Task: estimate the PBEsol, of the electrons alone, at long wavelengths result for NaHf2N3 in Immm.
Answer: index of refraction 3.073 and birefringence magnitude 0.433

Task: estimate the r2SCAN result for KNa(OCN)2 in R3m.
Answer: net magnetic moment μ 0.0 μB per atom

Task: estimate the r2SCAN result for Pt5PbSi in P4/mmm.
Answer: volume 16 Å³ per atom

Task: estimate the r2SCAN result for ZrCuSiAs in P4/nmm.
Answer: electrical resistivity due to phonon scattering at 300 K in the direction of highest conductivity, calculated with r²SCAN 13.66 μΩ·cm, r2SCAN electrical resistivity anisotropy ratio (max/min) 3.27, phonon-limited resistivity at 77 K from the Ziman formula (r2SCAN) 1.61 μΩ·cm, temperature coefficient of the phonon-limited resistivity at 300 K in r2SCAN 0.40 % per K, r2SCAN Drude scattering time τ at 300 K 24.8 fs and r2SCAN plasma frequency 3.33 eV

Q: What does r²SCAN+rVV10 give for K2Si4O9 in P6_3/m?
A: The crystal density is 3.11 g/cm^3, the E_hull (compound itself excluded from the hull) is -20 meV/atom and the atomization energy per atom is 6.03 eV/atom.
When K2Si4O9 (phase not stated) is measured, the density is 2.335 g/cm³.

Task: estimate the r2SCAN result for NOClF2 in Pm.
Answer: formation energy -0.5 eV/atom

Q: What does PBEsol give for Na4Mg5Se5Cl4 in Pmn21?
A: The crystal density is 2.66 g/cm^3.

Q: What does r2SCAN give for SrLa2Ga2O7 in I4/mmm?
A: The static dielectric constant κ is 30.

Q: What does HSE06 give for InTeBr in Pnnm?
A: The computed minimum direct energy gap is 2.42 eV.

Q: What does r2SCAN give for Al8Zr2N9 in P3m1?
A: The crystal density is 4.01 g/cm^3, the atomization energy per atom is 5.93 eV/atom and the total density of states (TDOS) at EF is 0.073 per eV per atom.

Q: What does HSE06 give for CdSiTeO6 in P312?
A: The formation energy is -1.6 eV/atom.

Q: What does HSE06 give for SnWO3F2 in P1?
A: The computed minimum direct energy gap is 3.88 eV.

Task: estimate the r2SCAN result for RbNbMoO6 in Cm.
Answer: formation energy -2.4 eV/atom

Task: estimate the r2SCAN result for CaTb2S4 in I-42d (spin-restricted).
Answer: formation energy -2.4 eV/atom

Task: estimate the r2SCAN result for HfZrN in Cmmm.
Answer: formation energy -1.4 eV/atom

Task: estimate the LDA result for LaRhGe in Pnma.
Answer: crystal density 9.06 g/cm^3 and total density of states (TDOS) at EF 0.27 per eV per atom